Calculated properties

Crystal	Space group	System	Theory	Remark	Result	experiment
orthorhombic VMo₁₁	No. 71	(001)-oriented surface, 13.2 Å film	DFT (PBEsol)	-	calculated band-gap energy 0.00 eV	-
orthorhombic titanium aluminide	No. 51	(010)-oriented surface, 17.4 Å film	HSE06 hybrid DFT	-	DOS near EF (about ±0.2 eV) 0.573 states/eV per atom	-
orthorhombic YScN₂	No. 47	-	DFT (PBEsol)	-	calculated band-gap energy 0.00 eV	-
bcc iron	No. 229	(110)-oriented surface, 11.8 Å film	DFT-LDA	-	surface energy 3.18 J m-2	Fe (Im-3m): mean surface energy = 2.1 J/m² (generally measured just below the melting point)
triclinic Bi₃SbGe₂O₁₀	No. 1	-	r2SCAN meta-GGA	doubtful	hole effective mass mh* harmonically averaged over directions 4.440 m_0	-
tetragonal V₃Al	No. 123	(110)-oriented surface, 6.5 Å film	DFT (PBEsol)	-	workfunction 4.76 eV	-
trigonal Ni₂Ga₂Al	No. 164	(11-20)-oriented surface, 6.0 Å film	MACE-MPA-0 (machine-learned potential)	-	surface energy 1.31 J m-2	-
Rb2TaSCl5	I4mm	As substituting for S, 1 in 4	DFT (PBEsol)	-	substitution energy E_sub 3.22 eV	-
trigonal LaAu₂ZnGa₂	No. 164	-	BLYP	-	DOS near EF (about ±0.2 eV) 0.479 states/eV per atom	-
α-tungsten(VI) oxide	No. 130	rhodium on the tungsten site, 25% Rh	rVV10	doubtful: the moment doesn't fit the electron count, so bands are partly filled on this k-mesh	cell spin magnetic moment 2.05 Bohr magnetons; highest spin magnetic moment among all atomic sites 0.813 Bohr magnetons	-
Al4Ti3C6	R-3m	neutral Ti vacancy (site 1 of 2), 52-atom cell, from the pure elements	r2SCAN meta-GGA	-	formation enthalpy 9.10 eV	-
cubic ScRhNiZn	No. 216	iron on the nickel site, 1 in 8	r2SCAN meta-GGA	-	DOS near EF (about ±0.4 eV) 0.386 states/eV per atom	-
SnSi11	P31m	neutral H interstitial, 36-atom cell, Si-rich	r2SCAN meta-GGA	doubtful: it includes the strain energy of another functional's geometry	formation enthalpy 1.49 eV	-
Ga4AlAsSb4	Cm	-	r2SCAN meta-GGA	-	cell volume per atom 27.8 Å^3/atom	-
HfZrBi	I4mm	(110) surface, 10.6 Å film	HSE06 hybrid DFT	-	calculated band-gap energy 0.00 eV	-
Sn3ZnO4	Amm2	sheet, 2 layers	r2SCAN meta-GGA	doubtful	electron affinity 2.78 eV	-
orthorhombic Si₃C	No. 63	(001)-oriented surface, 6.6 Å film	r2SCAN meta-GGA	-	DOS near EF (about ±0.2 eV) 0.515 states/eV per atom	-
orthorhombic copper indium sulfide	No. 62	(100)-oriented surface, 6.4 Å film	HSE06 hybrid DFT	-	calculated band-gap energy 2.25 eV	bulk CuInS2 (chalcopyrite): band gap = 1.5 eV (direct, rounded value)
BSe	R-3m	sheet, 4 layers	r²SCAN+rVV10	-	VBM depth below vacuum 5.18 eV	-
MgZnGa2Al2O8	Imm2	neutral Mg-on-Ga antisite, 28-atom cell, from the pure elements	SevenNet-0+D3(BJ) (machine-learned potential)	-	formation enthalpy -0.16 eV	-
orthorhombic VGa₂O₄	No. 74	hafnium on the vanadium site, 1 in 4	r2SCAN meta-GGA	-	unit cell dimension a 5.910 angstrom; length of lattice vector b 6.091 angstrom; lattice constant c 8.612 angstrom; average distance from the dopant site to its 6 nearest neighbors 2.097 angstrom; lattice volume change on a per-atom basis 6.338 %	-
trigonal Zr₃TiSb₂As₂	No. 156	tantalum on the zirconium site (site 2 of 3), 1 in 12	r2SCAN meta-GGA	-	DOS near EF (about ±0.4 eV) 0.361 states/eV per atom	-
MoNiB2	P21/m	-	DFT (PBEsol)	-	cell volume per atom 9.1 Å^3/atom	-
cubic MnHfF₆	No. 225	neutral hafnium self-interstitial, 32-atom cell	r2SCAN meta-GGA	-	maximum change in position of a host atom 0.261 angstrom	-
tetragonal RhPtCu₄	No. 123	(110)-oriented surface, 7.7 Å film	AM05	-	workfunction 4.80 eV	-
monoclinic MgHg₄Se₂S₂Te	No. 5	-	PBE0	-	calculated band-gap energy 0.79 eV	-
orthorhombic InAl₂P₂Sb	No. 44	-	DFT (PBEsol)	-	hole effective mass mh* harmonically averaged over directions 0.300 m_0; GH 32.99 GPa; VRH Young's modulus 85.16 GPa; Voigt-Reuss-Hill Poisson ratio ν_VRH 0.291; Vickers hardness (empirical model) 4.981 GPa	-
Fr2ScAgCl6	I4/mmm	-	r²SCAN0	-	calculated largest energy gap near the Fermi level 6.053 eV; calculated electronic gap between occupied and empty levels 6.053 eV	-
CsCdAs	-	film with its surfaces parallel to the (100) planes, about 9 Å thick (on the ordered crystal's own axes), with Bi for the outermost As	DFT-LDA	-	workfunction 2.67 eV	-
hexagonal Cu₃In	No. 194	(0001)-oriented surface, 8.6 Å film	r2SCAN meta-GGA	-	⟨dNN⟩ 2.607 angstrom; z_max − z_min of the slab's atomic positions 7.071 angstrom; min. internuclear distance 2.567 angstrom	-
rhombohedral AlSiTe	No. 166	freestanding sheet, 2 layers	r²SCAN+rVV10	-	electron affinity 3.42 eV	-
orthorhombic Zr₂TiGeO₈	No. 44	(100)-oriented surface, 9.9 Å film	HSE06 hybrid DFT	-	VBM depth below vacuum 7.88 eV	-